First-principles data

When K7Ca8Bi8CrCl48 (P1, No. 1) is calculated with HSEsol (remark: the magnetic order is undecided), the magnetization M is 0.07 μ_B/atom.

We ran r2SCAN+rVV10 on MgCdTe2 (P-4m2, No. 115) and found that its rigidity modulus is 13 GPa and its Young's modulus is 36 GPa.

We ran r2SCAN on the (100) surface of La3ThN4 (Pm-3m) and found that its surface energy σ is 0.68 J/m².

We ran r2SCAN on BaTm2O4 (Cmcm) (remark: 4f moments left out) and found that its magnetization M is 0.00 μ_B/atom.

We ran HSE06 on Tm3Au3Sb4 (I-43d) (remark: 4f levels left out) and found that its calculated smallest direct gap is 1.16 eV and its calculated E_gap with SO coupling is 0.89 eV.

When TiNi4P2 (P42/mnm, No. 136) is calculated with r2SCAN, the average volume per atom is 11.5 A^3/atom.

When interstitial N in hexagonal Pd2Ge (P-62m) is calculated with r2SCAN, the binding energy of a single interstitial N atom is -2.72 eV, the change in cell volume induced by one extra nitrogen atom is 9.4 Å3 and the total magnetic moment of the cell with one extra N atom relative to the pristine cell is 0.00 μB.

We ran r2SCAN on LiSc6Ir5 (Immm, No. 71) and found that its ΔHf is -0.99 eV per atom.

We ran r2SCAN on YPdCu (Pmma, No. 51) and found that its average volume per atom is 19.3 A^3/atom.

When the (100) surface of NbSi (Cmcm) (slab: large) is calculated with BEEF-vdW, on RPBE's structures, the N adsorption energy (BEEF-vdW) is -2.34 eV.

We ran HSE06 on Ca3AlSb3 (Pnma, No. 62) and found that its calculated band gap is 0.77 eV. Experimentally, Ca3AlSb3 (Pnma) has a band gap of 0.65 eV.

When copper in an interstitial position (Cu_i) in silver metagermanate (Ag2GeO3) (P212121, No. 19) is calculated with the study of a defect (r2SCAN, against HSE06's band edges), the ΔHf of the defect at EF = E_VBM + Eg/2 in its most favorable growth limit is 1.57 eV and the energy to form the interstitial from its elemental reservoir at a mid-gap Fermi level is 0.35 eV.